Calculated properties

[RPBE] oxygen as an impurity at the asymmetrical 52.2° (3 -4 0)//(2 -11 10) boundary (Σ = 75) in NiAl with the CsCl structure, putative ground state, 3.25 solutes/nm² (remark: not checked against measurements; a lower structure may exist; may depend on the cell's size): mean segregation energy E_seg per solute atom referenced to the lowest-energy site in bulk NiAl (negative = favorable) = -2.46 eV